Calculated properties

r²SCAN+rVV10 gives HgLi2Br4 (space group I-4) a formation energy relative to the convex hull of 36 meV atom⁻¹, a cohesive energy of the solid of 2.60 eV per atom, a crystal density of 4.53 g/cm³ and a ΔE_f with SOC of -1.187 eV per atom.